First-principles data

formula; space group; method; result
SnRuNiMn; F4̄3m; DFT-r2SCAN; E_form -0.21 eV atom⁻¹
RuNi₃La₂Sb₄; P4̄m2; DFT-r2SCAN; Fermi-level density of states g(EF) in the presence of SOC 0.46 per eV per atom
In₂Ca₅P₆; Pbam; r2SCAN + spin-orbit coupling; r2SCAN band gap with spin-orbit coupling 0.79 eV
PtLa₂Ge₆; C2/m; DFT-r2SCAN; "La 5d electron count per atom (filled states) 2.2; occupied La 5d band center relative to the Fermi level -2.74 eV; La 4f electron count per atom (filled states) 0.2; occupied La 4f band center relative to the Fermi level -1.93 eV; Pt 5d electron count per atom (filled states) 8.9; occupied Pt 5d band center relative to the Fermi level -3.90 eV"
Co2PdRhSe6; R3; r2SCAN + spin-orbit coupling; "magneto-crystalline anisotropy energy density K_MCA 0.45 MJ/m³; magnetic anisotropy energy (MAE) 0.25 meV per magnetic atom; spin magnetisation 0.07 T"
MnTlK₂Cl₈; P1̄; r2SCAN+U+rVV10; "conduction-band density-of-states effective mass 3.7 m₀; CB effective density of states at room temperature 1.8e+20 per cm³; energy of the next same-spin conduction band above the lowest conduction band 1.20 eV; energy of the opposite-spin conduction band minimum above the CBM 1.08 eV; effective mass of holes 4.6 m₀; hole DOS effective mass 5.0 m₀"
La3Cu2Si3; Cmcm; DFT-r2SCAN; "average Bader charge of La 1.43 e; average Bader charge of Cu -0.55 e; average Bader charge of Si -1.06 e"
LaRh2Al9; I41/amd; DFT-r2SCAN; "reflectivity (450 nm) 60 %; reflectivity (550 nm) 59 %; reflectivity (633 nm) 58 %; reflectivity (650 nm) 59 %"
RbIF₈; P4/nmm; DFT-r2SCAN; E_form -1.80 eV atom⁻¹
AlZnON; Pmc2₁; DFT-r2SCAN; E_form -1.64 eV atom⁻¹
Sn₂AlAu₅; C2/m; DFT-r2SCAN; "hyperbolic bandwidth 0.00 eV; average interband contribution to Im(ε) in the 800–2500 nm range 56"
Ga₂Zn₅Ba₅; C2/m; DFT-r2SCAN; "magnetization 0.020 T; spin polarisation at the Fermi level 0.0 %"
Ir₂HfSc₃; Pmc2₁; DFT-r2SCAN; calculated energy gap including spin-orbit interaction 0.00 eV
Ga₂PtMg₂; C2/m; DFT-r2SCAN; "hyperbolic bandwidth 0.00 eV; average interband contribution to Im(ε) in the 800–2500 nm range 42"
VZr₁₁O₂₄; P1; r2SCAN+U; electron band mass 25.00 m₀
KCeBr5; C2/c; r2SCAN+rVV10 shifted to the HSE06 gap; "long-wavelength refractive index 1.98; optical dielectric constant 3.94; refractive index at a wavelength of 589 nm 2.22; Δn (long-wavelength limit) 0.155; birefringence at 589 nm 0.226; lowest photon energy with direct absorption coefficient α_dir ≥ 1 μm⁻¹ 2.30 eV"
RhFeSb₄; P1̄; DFT-r2SCAN; unsigned on-site spin magnetic moment (Fe, w/ SOC) 1.90 μ_B
Ru₃UTl₂O₁₂; P1; DFT-r2SCAN; "⟨V_Bader⟩(Tl) 30.2 Å^3; ⟨V_Bader⟩(U) 14.4 Å^3; ⟨V_Bader⟩(Ru) 9.7 Å^3; ⟨V_Bader⟩(O) 13.8 Å^3"
RbPuSnBr6; P312; r2SCAN+U; "unsigned on-site spin magnetic moment (Pu, w/ SOC) 4.65 μ_B; net spin moment with SOC 4.86 μB per formula unit"
Zn₃IrSr₂; Fmmm; DFT-r2SCAN; volume 24.0 A^3/atom
Mo₂InCaO₈; I4̄; r2SCAN+U; "stiffness coefficient c11 215 GPa; stiffness coefficient c12 130 GPa; stiffness coefficient c13 62.0 GPa; stiffness coefficient c33 140 GPa; stiffness coefficient c44 27.5 GPa; stiffness coefficient c66 1.1 GPa"
HfFe4Zn; F-43m; DFT-r2SCAN; density of states at the Fermi level 1.26 per eV per atom
InTiRu₂; P4/mmm; DFT-r2SCAN; "unsigned quadrupole coupling constant (QCC) of Ti 11.0 MHz; Ti NQR frequency ν_NQR (highest line) 2.35 MHz; electric field gradient (EFG) Vzz at indium nuclei -0.92 ×10²¹ V/m²; ηQ(In) 0.00; unsigned quadrupole coupling constant (QCC) of In 17.1 MHz; In NQR frequency ν_NQR (highest line) 2.85 MHz"
potassium calcium iodide; Cmcm; r2SCAN+rVV10; "⟨V_Bader⟩(K) 22.7 Å^3; ⟨V_Bader⟩(Ca) 14.6 Å^3; ⟨V_Bader⟩(I) 53.1 Å^3"
AlMnPd₂; P4/mmm; DFT-r2SCAN; "real relative permittivity (n² − k²) at 633 nm -2.9; imaginary part of the dielectric function at 633 nm 20"
Ti2Cu2Ga3; Cmcm; DFT-r2SCAN; "Ti 3d electron count per atom (filled states) 3.0; occupied Ti 3d band center relative to the Fermi level -1.58 eV; Cu 3d electron count per atom (filled states) 9.7; occupied Cu 3d band center relative to the Fermi level -3.37 eV; Ga 4s electron count per atom (filled states) 1.1; occupied Ga 4s band center relative to the Fermi level -6.74 eV"
UAcPO₂; Cmcm; DFT-r2SCAN; E(VB) − E(VB−1) in the spin channel of the valence-band maximum 0.00 eV
Zn2SnS4; I-42m; DFT-r2SCAN; "⟨V_Bader⟩(Zn) 13.3 Å^3; ⟨V_Bader⟩(Sn) 18.2 Å^3; ⟨V_Bader⟩(S) 28.2 Å^3"
In₃W₂Ti₄C₃; C2/c; DFT-r2SCAN; "orbital-resolved DOS at EF for Ti 3d (eV⁻¹ per Ti atom) 0.66; orbital-resolved DOS at EF for W 5d (eV⁻¹ per W atom) 0.57; orbital-resolved DOS at EF for In 5s (eV⁻¹ per In atom) 0.010; orbital-resolved DOS at EF for In 5p (eV⁻¹ per In atom) 0.13; orbital-resolved DOS at EF for C 2p (eV⁻¹ per C atom) 0.048"
Ga₃Pt₂Mg₃; Cmcm; DFT-r2SCAN; "free-carrier plasma frequency 5.22 eV; vF,rms 7.34 ×10⁵ m/s; electrical resistivity times electron MFP 14.0 ×10⁻¹⁶ Ω m²; min. plasma freq. 4.02 eV; highest plasma frequency ωp in any direction 6.16 eV; ρλ product along the best axis 10.5 ×10⁻¹⁶ Ω m²"
Ba2Zn2Ge; C2/m; DFT-r2SCAN; "Ba 5p electron count per atom (filled states) 6.0; occupied Ba 5p band center relative to the Fermi level -13.97 eV; Zn 3d electron count per atom (filled states) 10; occupied Zn 3d band center relative to the Fermi level -7.23 eV; Ge 4s electron count per atom (filled states) 1.8; occupied Ge 4s band center relative to the Fermi level -7.93 eV"
Na2USn2S6; C2/m; r2SCAN+rVV10; splitting of the top two valence bands 0.41 eV